First-principles data

At the r²SCAN+rVV10 level, Au on Sb's site in orthorhombic Sb2Se3 (Pnma) (on the 4c site with 6 Se neighbours at a mean 2.95 Å) shows a d_min(Au–Se), q = +4 of 2.46 Å, an off-center displacement of Au (charge state +4) of 0.70 Å, a d_min(Au–Se), q = 0 of 2.49 Å, an off-center displacement of Au (charge state 0) of 1.00 Å, a d_min(Au–Se), q = -1 of 2.54 Å and an off-center displacement of Au (charge state -1) of 1.04 Å.
At the TASK on r²SCAN geometries level, GaN (hexagonal, P63mc) with 6.25% Pb occupancy on the Ga site (2.7×10²¹ cm⁻³) (periodic charge-neutral doping, pristine r2SCAN lattice constants, SOC not included) (remark: not checked against measurements; its carriers are neither clearly free nor bound) shows a mean energy of the minority-spin Pb s level in the conduction band (above the valence band edge) of 3.23 eV, a bottom of the minority-spin Pb s level in the conduction band (above the valence band edge) of 2.99 eV, a top of the minority-spin Pb s level in the conduction band (above the valence band edge) of 3.48 eV, a filling of the minority-spin Pb s level in the conduction band of 0.0 % and a share on Pb of the minority-spin Pb s level in the conduction band of 33 %.